Simulation summary

r2SCAN+rVV10 run on amorphous Zn2SiO4, reaction Si-O + H2O → Si-OH + H-O of one molecule with one Si-O bond, at one 1.62 Å bond picked for a low transition state, with the attacked Si bonded to 4 O, and the leaving O to 1 Si and 2 Zn at angles of 95° and 142° to the bond (remark: this method missed its lab check on reaction energies; a learned potential made the glass; other bonds change too; the search is unsure in glasses with a metal; the attacked bond doesn't fully break; includes a lasting rearrangement of the glass) finished: free energy of reaction (each gas at 1 bar, 25 °C) = 0.07 eV, free energy of reaction (each gas at 1 bar, 400 °C) = 0.70 eV, free energy of reaction (each gas at 1 bar, 900 °C) = 1.51 eV
transition-state theory on rev-vdW-DF2//r2SCAN+rVV10 run on amorphous Ta2O5 surface with an OH density of 4.7 nm⁻², reaction Si(nPr)(OMe)3 → Si(nPr)(OMe)2* + OMe* (Si(nPr)(OMe)3 = trimethoxy(propyl)silane), 1.27 nm² surface unit cell, gas-phase pressure of 10 Pa (remark: this method missed its lab check on sticking probabilities; one patch of a glass that a learned potential made; the product can fall back, so it assumes a further step that takes 1 s; the slab has a lower form) finished: log10 of the net rate per site in s⁻¹, ignoring competing reactions (150 °C) = -2.2, log10 of the net rate per site in s⁻¹, ignoring competing reactions (250 °C) = -5.0, log10 of the net rate per site in s⁻¹, ignoring competing reactions (350 °C) = -6.9, log10 of the net rate per site in s⁻¹, ignoring competing reactions (450 °C) = -8.2